Simulation summary

As on Si's site next to P on Si's site in α-quartz SiO2 [P3221] (charge +1, spin 1/2, about C1 symmetry, nucleus: O with 1 P at 1.53 Å and 1 Si at 1.66 Å, 4.32 Å from the atom with the most spin) was studied in HSE06 (remark: this charge is never the stable one), where its smallest-magnitude principal value of the ¹⁷O hyperfine tensor equals -5.07 MHz, its oxygen-17 hyperfine interaction tensor eigenvalue with the middle absolute value equals -5.25 MHz, its largest-magnitude principal value of the ¹⁷O hyperfine tensor equals -15.3 MHz and its core contribution to the ¹⁷O Fermi contact term equals 2.52 MHz.